Calculated properties

formula, system, functional, remark, computed E_g(Γ) before the molecule arrives [eV], computed Γ-point band gap of the supercell in the pre-reaction complex [eV], computed supercell band gap at Γ in the product state [eV]
hydrogenated amorphous silicon carbonitride (SiCN:H) with 21% H (modelled as Si46N32C26H28), "reaction Si-C + NH3 → Si-NH2 + H-C of one molecule with one Si-C bond, at one 1.9 Å bond picked as typical, with the attacked Si bonded to 2 N and 2 C, and the leaving C to 2 H and 2 Si at angles of 107°, 110° and 112° to the bond", PBE0-D3(BJ) on r2SCAN+rVV10 geometries, the glass is a bond-switching model; this glass's gap and easiest reactions may be those of defects, 3.19, 2.97, 3.34